Simulation summary

Mg₂RhZn in Pm, monoclinic; DFT (r2SCAN); ρλ figure of merit along the worst transport axis 26.6 ×10⁻¹⁶ Ω m²
Zr3NiPd3As4 in Pm; DFT (r2SCAN); ρλ figure of merit along the worst transport axis 213 ×10⁻¹⁶ Ω m²
Y3Ir2Cu2Si4 in Immm; DFT (r2SCAN); ρλ figure of merit along the worst transport axis 17.2 ×10⁻¹⁶ Ω m²
SrCuIn₅ in P4/mmm, tetragonal; DFT (r2SCAN); ρλ figure of merit along the worst transport axis 15.1 ×10⁻¹⁶ Ω m²
Ti6Fe5Ir in Immm; DFT (r2SCAN); ρλ figure of merit along the worst transport axis 18.6 ×10⁻¹⁶ Ω m²; spin polarisation of the current 65 %
Sc₃Ir₂Zn in Cmmm, orthorhombic; DFT (r2SCAN); ρλ figure of merit along the worst transport axis 19.1 ×10⁻¹⁶ Ω m²
CaMg₆Ga₆ in Immm, orthorhombic; DFT (r2SCAN); ρλ figure of merit along the worst transport axis 20.8 ×10⁻¹⁶ Ω m²
LaNi₂Sn in Pmma, orthorhombic; DFT (r2SCAN); ρλ figure of merit along the worst transport axis 19.9 ×10⁻¹⁶ Ω m²